* MgCuAg (Imma): EAM (force field) (remark: doubtful: the cell and its end members may not have kept one structure) ΔE_mix vs. Fd-3m MgCu2 and Fd-3m MgAg2 9.423 meV atom⁻¹